At the EAM (force field) level, W4Ni3 (P6/mmm) shows a G_Hill of 98.00 GPa, a Hill-averaged Young's modulus of 254.4 GPa, a c11 of 391.8 GPa, a c12 of 160.4 GPa, a c13 of 106.2 GPa and a c33 of 367.0 GPa.